We ran ωB97M-V//ωB97X-D3(BJ) on removal of one neutral hydrogen atom from gaseous GeHF2⁻ to leave GeF2⁻ (remark: not checked against measurements) and found that its fragmentation energy at 0 K is 2.88 eV.

We ran PBEsol on HSE06 geometries on a Fe atom occupying a Si lattice site (Fe_Si) in α-quartz silicon(IV) oxide (P3_221, No. 154) (charge -2, spin 2, about C2 symmetry, nucleus: O with 2 Si at 1.61 to 1.65 Å, 4.35 Å from the atom with the most spin, mean of 2 alike) and found that its ¹⁷O hyperfine coupling (Axx + Ayy + Azz)/3 is -0.48 MHz, its ¹⁷O axial hyperfine parameter b with A∥ = a + 2b is -0.22 MHz, its ¹⁷O quadrupole coupling constant is -4.63 MHz and its N↑ − N↓ in the atom's Voronoi cell is 0.004 electrons.

When monoclinic (P21/c) HfO2 where La and Si occupy 6.25% and 3.12% of the cation sites and compensating vacancies occupy 1.56% of the O sites (unstressed, disorder represented by a single Hf29La2SiO63 quasirandom cell) is calculated with DFT-HSE06 (remark: not checked against measurements), the calculated energy gap (counting any defect levels) is 5.86 eV.

We ran RPBE//rev-vdW-DF2 on the reaction AlCl2I* → AlClI* + Cl* on Al/Ni-terminated NiAl(110) (remark: this method puts whole depositions too far uphill; a pose with a barely broken bond is lower) and found that its energy of reaction with all species adsorbed separately is 0.29 eV.